DFT results

compound, space group, system, functional, remark, result, experiment
low quartz (silica), -, phosphorus replacing silicon (PSi), r2SCAN, -, Bader charge of the P atom (defect charge +1) 3.98 e; Bader charge of the P atom (defect charge -1) 2.42 e, -
cyclo-C(C)CHCHCHCH_ads at the Mo(110) surface, -, -, RPBE//rev-vdW-DF2, the same calculation in rev-vdW-DF2 missed its lab check, formation energy (against CH4(g) and H2(g)) 7.01 eV, -
baddeleyite-type (P21/c) ZrO₂ with Si substituting 3.12% of the cations and uncompensated vacancies on 1.56% of the O sites, -, "fully relaxed, single Zr₃₁SiO₆₃ SQS", PBEsol, not checked against measurements, energy relative to the polar Pca21 phase -32.6 meV per formula unit, -
cobalt, "P6₃/mmc, hexagonal", "(11-28) surface plane, miscut from (0001), without reconstruction", RPBE on rescaled PBEsol geometries, not checked against measurements, surface energy 2.23 J/m2, Co (Fm-3m): mean surface energy = 1.95 J/m² (solid at melting point)
interstitial atom of Ti sitting inside the free-standing InSe monolayer, -, -, r2SCAN+rVV10, the same atoms are lower as another defect; not checked against measurements, formation energy when neutral (from hcp Ti) 2.02 eV, -
β-molybdenum digermanide, -, r2SCAN-relaxed structure, PBEsol + Boltzmann transport with a constant mean free path, not checked against measurements, "transverse orbital magnetoresistance Δρ/ρ (averaged over three axes, with field times mean free path at 100 T nm) 1.2 %; transverse orbital magnetoresistance Δρ/ρ (averaged over three axes, with field times mean free path at 1000 T nm) 40 %; longitudinal orbital magnetoresistance Δρ/ρ (averaged over three axes, with field times mean free path at 100 T nm) 0.41 %; longitudinal orbital magnetoresistance Δρ/ρ (averaged over three axes, with field times mean free path at 1000 T nm) 5.5 %", -
reaction Sc(Me-amd)Cp2* → ScCp2* + Me-amd* on Al/Sc-terminated Al3Sc(111), -, "Me-amd: N,N'-dimethylacetamidinate", harmonic transition-state theory on RPBE//rev-vdW-DF2, "only an estimate, as no saddle converged; the reactant is unbound in this method, so this means little", log10 of the forward rate constant in s⁻¹ (200 °C) 0.7; log10 of the forward rate constant in s⁻¹ (300 °C) 2.7; log10 of the forward rate constant in s⁻¹ (400 °C) 4.1, -
reaction Ru(Me-amd)(CO)* → Ru(Me-amd)* + CO* on Al-terminated RuAl(100), -, "Me-amd: N,N'-dimethylacetamidinate", optB88-vdW//rev-vdW-DF2, this method puts whole depositions too far uphill, reaction energy (each species adsorbed separately) 2.26 eV, -
amorphous InGaZnO₄ with a low mass density of 5.24 g cm⁻³, -, "In atom (bonded to 6 O; to 5 O without the defect; 2.57 Å from the defect) at an O vacancy holding two H (charge +2; as one H on metal and a hydroxyl; the missing O was bonded to 2 Ga and 1 Zn; nearest metals Ga at 1.9 Å, Ga at 1.9 Å, Zn at 2.6 Å, In at 3.6 Å and Ga at 3.8 Å)", HSE06 on r2SCAN geometries, "such values missed their lab check, which had only other elements; a learned potential made the glass; the sign means little, as η is near 1", quadrupole coupling C_Q of ¹¹⁵In 314 MHz, -
"amorphous mixed oxide of indium, gallium and zinc in the atomic proportions 4:2:3", -, "Zn atom (bonded to 4 O; 2.64 Å from the defect) at interstitial H (charge +1; as a hydroxyl; nearest metals Zn at 2.4 Å, Zn at 2.5 Å, Zn at 2.6 Å, In at 2.8 Å and In at 3.6 Å)", LAK on r2SCAN geometries, such values missed their lab check; a learned potential made the glass; includes a lasting rearrangement of the glass, quadrupole coupling C_Q of ⁶⁷Zn 18.6 MHz, -
aqueous half-reaction [Ce(SO4)2(H2O)5] + H2O + e⁻ ⇌ [Ce(SO4)2(H2O)6]⁻, -, "ligand, in any protonation state: sulfate", PBE0-D3(BJ)/SMD//B3LYP-D4 with no outer waters and a literature proton hydration energy, the same calculation in ωB97M-V/SMD missed its lab check; the method's mean absolute error on like measurements is 0.38 V, standard reduction potential vs SHE 1.62 V, -
gas-phase reaction Se(OEt)2 + H2O → Se(OH)(OEt) + EtOH, -, -, CCSD(T)//PBE0-D3(BJ), not checked against measurements, reaction enthalpy at 298 K 19.5 kJ/mol, -
P2 adsorbed on the Si-terminated NbSi₂(10-12) surface, -, -, rev-vdW-DF2, this method missed its lab check; the surface itself rearranges, formation energy (against PH3(g) and H2(g)) -2.75 eV, -
Ti(C6H6)2 adsorbed on Si-terminated TiSi(210) (axes b < c < a), -, -, r2SCAN+rVV10//rev-vdW-DF2, the same calculation in rev-vdW-DF2 missed its lab check on binding energies, harmonic free energy of adsorption at 10 Pa (200 °C) 0.18 eV; harmonic free energy of adsorption at 10 Pa (300 °C) 0.43 eV; harmonic free energy of adsorption at 10 Pa (400 °C) 0.68 eV, -
otherwise H-covered Si(001)-(2×1) with SB steps (rebonded), -, "reaction PH3(g) → PH2* + H* (dissociative adsorption) at two neighbouring rebonded atoms at a step's foot (bare Ge and bare Ge), lateral cell area of 4.73 nm²", r2SCAN+rVV10, -, length of the new P-Ge bond in the product 2.34 Å; length of the new H-Ge bond in the product 1.54 Å, -
adsorbed B₂H₆ on bare W(110), -, "coverage 0.88 × 10¹⁴ cm⁻², molecular state", r2SCAN+rVV10, "partly dissociated, with a bond stretched by over 18%; at best metastable, as a reacted form is lower in r2SCAN+rVV10", shortest bond from adsorbate B to surface W 2.32 Å; shortest bond from adsorbate H to surface W 1.79 Å; largest change in B-H bond length on adsorption 0.241 Å, -